{"compound": "O diffusion along the Σ7 (21-30)[0001] symmetric tilt grain boundary in hcp Ru", "method": "RPBE", "remark": "the same calculation in r2SCAN missed its lab check", "activation energy including any defect formation (along [0001]) [eV]": 0.67, "activation energy including any defect formation (along [4-510]) [eV]": 2.13, "activation energy in the easiest direction minus the bulk's [eV]": -0.31, "activation energy in the easiest direction minus the bulk's, plus the segregation energy [eV]": -2.22}
{"compound": "Bi diffusion in fcc Cu along the Σ3 (111) symmetric tilt grain boundary with tilt axis [1-10]", "method": "r²SCAN", "remark": "this method missed its lab check", "activation energy including any defect formation (along [1-10]) [eV]": 1.41, "activation energy including any defect formation (along [11-2]) [eV]": 1.41, "activation energy in the easiest direction minus the bulk's [eV]": -0.05, "activation energy in the easiest direction minus the bulk's, plus the segregation energy [eV]": -0.02}
{"compound": "silicon diffusion along the (001) Σ5 twist boundary in fcc Ir", "method": "r²SCAN", "remark": "this method missed its lab check", "activation energy including any defect formation (along [310]) [eV]": 2.15, "activation energy including any defect formation (along [-130]) [eV]": 2.15}
{"compound": "Nb diffusion along the Σ17 (530)[001] symmetric tilt grain boundary in bcc Mo", "method": "r²SCAN", "remark": "this method missed its lab check", "activation energy including any defect formation (along [001]) [eV]": 3.14, "activation energy including any defect formation (along [3-50]) [eV]": 3.33}